At the DFT (PBEsol) level, interstitial H in a stack of amorphous SiO2 between TaN(001) electrodes with 4.0 more O per nm² (1.6 Å from the electrode's outer plane at interface 1, 8.0×10¹³ per cm²) (remark: one site in one model) shows a number of Bader electrons that the electrode gains from the defect of -0.29 and a Bader charge of the H atom of -0.41 e.
According to LAK, interstitial O in a stack of amorphous HfO2 between TiN(001) electrodes (1.9 Å from the electrode's outer plane at interface 2, 8.6×10¹³ per cm²) (remark: one site in one model; the defect moves or rebonds away from this site) has a number of Bader electrons that the electrode gains from the defect of -0.86 and a Bader charge of the O atom of -1.32 e.
At the DFT (PBEsol) level, Y on Si's site in a stack of amorphous SiO2 between Mo(110) electrodes with 1.8 more O per nm² (site in the amorphous SiO2 film with 4 O bonds, 3.9 Å from the electrode's outermost plane at interface 1, 8.9×10¹³ cm⁻²) (remark: one site in one model; the defect moves or rebonds away from this site) shows a number of Bader electrons that the electrode gains from the defect of -0.39 and a Bader charge of the Y atom of 2.19 e.
At the DFT (r2SCAN) level, single missing O atom in a stack of amorphous SiO2 between two TiN(001) electrodes with 1.7 further O atoms per nm² (site in the amorphous SiO2 film with 2 Si bonds, 3.8 Å from the electrode's outermost plane at interface 2, 8.6×10¹³ cm⁻²) (remark: one site in one model) shows a number of Bader electrons that the electrode gains from the defect of 0.03 and a shortest distance across the vacancy, Si-Si of 2.36 Å.